Simulation summary

## Ti5Pd in P4/mmm
DFT (r2SCAN) results
lowest zone-center optical phonon frequency (negative if imaginary): 88.48 cm-1